| Crystal | Space group | Case | Functional | Remark | Result |
|---|---|---|---|---|---|
| rhombohedral Ba₂LaTaO₆ | R3̄ | biaxial ε∥ = +1.2%, (101̄0) plane | r2SCAN | - | total energy per atom referenced to zero strain 1.461 meV atom⁻¹; ⟨σ∥⟩ (tension positive) 1.843 GPa |
| rhombohedral LaZnPO | R3̄m | uniaxially strained by -4.5% along [112̄0] | r2SCAN | - | atomic volume 18.1 Å^3/atom |
| TiVC2 | P4/mmm | - | LDA | - | atomic volume 9.1 Å^3/atom |
| orthorhombic YHS₂ | Pmn2₁ | - | MACE-MPA-0+D3(BJ) (machine-learned potential) | - | enthalpy of formation -1.49 eV atom⁻¹ |
| hexagonal Hf₂Mn₂Al₃ | P6/mmm | - | r2SCAN+rVV10 | not the ground state | enthalpy of formation -0.22 eV atom⁻¹ |
| Ba2PI | R-3m | - | PBEsol | - | enthalpy of formation -1.53 eV atom⁻¹ |
| AgScIrPt | F-43m | - | PBEsol | without LO-TO splitting | highest phonon wavenumber at q = 0 (without LO–TO splitting) 216 cm-1 |
| Ge3Si | C2/m | - | r2SCAN | - | atomic volume 22.0 Å^3/atom |